Computed values

According to r2SCAN, the (110) surface of Mg2AuAg (Fm-3m) (11.5 Å film) has a surface energy per unit area of 0.94 J m⁻².